When TiRh4Zn2Sn (P4/mmm) is calculated with r²SCAN, the number of electrons in occupied 3d states per Ti atom is 2.7, the DOS-weighted average of E − E_F over occupied Ti 3d states is -3.01 eV, the number of electrons in occupied 4d states per Rh atom is 8.6, the DOS-weighted average of E − E_F over occupied Rh 4d states is -3.07 eV, the number of electrons in occupied 3d states per Zn atom is 10 and the DOS-weighted average of E − E_F over occupied Zn 3d states is -7.58 eV.
We ran r²SCAN on TmPd2Sn (Fm-3m) and found that its second-order elastic constant C11 is 156 GPa, its second-order elastic constant C12 is 110 GPa and its second-order elastic constant C44 is 38.5 GPa.
We ran r²SCAN on Sr4Pd2Ag5 (P2/m) and found that its shear elastic modulus is 16.6 GPa, its elastic modulus is 44.2 GPa, its Poisson's ratio is 0.33, its theoretical density is 6.44 g/cm3, its incompressibility K is 42.7 GPa and its Ranganathan–Ostoja-Starzewski anisotropy index is 1.0.
When Cu2InSe2S (Cc) is calculated with r²SCAN, the nearest-neighbour bond length d(Cu–S) is 2.26 Å, the nearest-neighbour bond length d(Cu–Se) is 2.39 Å and the nearest-neighbour bond length d(In–S) is 2.48 Å.